tetragonal LaOPRe [No. 129] was studied in r2SCAN, where its formation energy equals -2.0 eV/atom.